Simulation summary

otherwise clean AlN(11-20), reaction NH2* → NH* + H* (decomposition of an adsorbed fragment; the group's H moves to a surface N atom that is three or more bonds from its site, and its N atom bonds to a surface Al atom that is two bonds from its site) at two bonded surface atoms (Al-NH2 and N-H), 1.07 nm² supercell / r²SCAN+rVV10 (remark: its k-points omit Γ, so the gap may be too wide) / theoretical energy gap of the unreacted thin slab including surface states 2.91 eV / theoretical transition-state bandgap of the thin slab with surface states included 2.76 eV / theoretical thin-slab Eg including surface states in the adsorbed-product state 2.73 eV
β-Si3N4(0001) with 6.0 NH2 and 6.0 NH per nm², surface N atom (bonded to 2 H and Si, and to Hf of the adsorbate; donating an H bond to N; 0.1 Å above the adsorbate-free surface's top heavy atom; one of 2 alike) beside the adsorbed product of the step N-H* + N-Hf(NH2)3* → (N)2Hf(NH2)2* + NH3 (earlier: HfCl4 binds at N-H and loses Cl as HCl, then NH3 replaces the grafted group's Cl with NH2, releasing HCl (three times)), coverage 0.67 per nm² / HSE06 ΔSCF on r²SCAN+rVV10 geometries (remark: its lab check passed, but had no case like this; the product may have lower forms) / N 1s BE (vs. E_vac of the adsorbate-free surface, one-point calibration to experiment) 402.60 eV / N 1s core-level shift with respect to the substrate line 2.16 eV